Simulation summary

Calculations on MnGa2AlS6 in C2/c with r²SCAN yield a Mn phonon band center of 185 1/cm, a Ga phonon band center of 179 1/cm, an Al phonon band center of 266 1/cm and a S phonon band center of 255 1/cm. Calculations on zinc oxide in R3m, rhombohedral with r²SCAN yield a Zn phonon band center of 185 1/cm and an O phonon band center of 452 1/cm. Calculations on Ba1 C2 N4 Zn1 in Pbca, orthorhombic with r²SCAN yield a Ba phonon band center of 93 1/cm, a Zn phonon band center of 175 1/cm, a C phonon band center of 857 1/cm and a N phonon band center of 568 1/cm. With r²SCAN, we obtain for laurionite-type lead hydroxybromide a Pb phonon band center of 66 1/cm, an O phonon band center of 358 1/cm, a H phonon band center of 1587 1/cm and a Br phonon band center of 76 1/cm. With r²SCAN, we obtain for Heusler Cu$_{2}$ZrIn a Cu phonon band center of 130 1/cm, a Zr phonon band center of 160 1/cm and an In phonon band center of 130 1/cm. Calculations on Mn1 O5 Se2 in C2/c, monoclinic with r²SCAN+U yield a Mn phonon band center of 180 1/cm, a Se phonon band center of 245 1/cm and an O phonon band center of 405 1/cm. With r²SCAN+U, we obtain for Ac2NiO4 in I4/mmm a Ni phonon band center of 241 1/cm, an Ac phonon band center of 102 1/cm and an O phonon band center of 336 1/cm. With r²SCAN+rVV10, we obtain for Cl6 Rb1 Ta1 in C2/c, monoclinic a Rb phonon band center of 57 1/cm, a Ta phonon band center of 133 1/cm and a Cl phonon band center of 183 1/cm. Calculations on Bi2 Mg1 Sn1 in I-42d, tetragonal with r²SCAN+rVV10 yield a Mg phonon band center of 214 1/cm, a Sn phonon band center of 120 1/cm and a Bi phonon band center of 73 1/cm. With r²SCAN+rVV10, we obtain for Ga2 Se1 Te2 in Cc, monoclinic a Ga phonon band center of 164 1/cm, a Te phonon band center of 104 1/cm and a Se phonon band center of 145 1/cm. With r²SCAN, we obtain for Ba1 O6 Te1 Ti1 in P312, trigonal a Ba phonon band center of 90 1/cm, a Ti phonon band center of 315 1/cm, a Te phonon band center of 246 1/cm and an O phonon band center of 448 1/cm. Calculations on Rb2SrP2O7 in C2/c with r²SCAN yield a Rb phonon band center of 80 1/cm, a Sr phonon band center of 144 1/cm, a P phonon band center of 632 1/cm and an O phonon band center of 482 1/cm. Calculations on Mn2 O8 Pb1 Sn1 in Cmmm, orthorhombic with r²SCAN+U yield a Pb phonon band center of 143 1/cm, a Mn phonon band center of 316 1/cm, a Sn phonon band center of 207 1/cm and an O phonon band center of 449 1/cm. With r²SCAN+U, we obtain for Co1 Cr1 Ga1 O4 in P4$_{1}$22, tetragonal a Co phonon band center of 214 1/cm, a Ga phonon band center of 236 1/cm, a Cr phonon band center of 328 1/cm and an O phonon band center of 482 1/cm. With r²SCAN, we obtain for Ga1 In1 Mg3 O6 in R3m, rhombohedral a Mg phonon band center of 353 1/cm, an In phonon band center of 172 1/cm, a Ga phonon band center of 254 1/cm and an O phonon band center of 452 1/cm. With r²SCAN, we obtain for CsSO3F in P21/c a Cs phonon band center of 58 1/cm, a S phonon band center of 664 1/cm, an O phonon band center of 488 1/cm and a F phonon band center of 304 1/cm.